SnIn2Al2O8 [No. 12] was studied in DFT (PBEsol), where its calculated energy band gap equals 2.33 eV.